Calculated properties

In3NP2 (space group P3m1), -1.6% biaxial strain in the (0001) plane by r2SCAN meta-GGA => strain perpendicular to the (0001) plane 0.942 %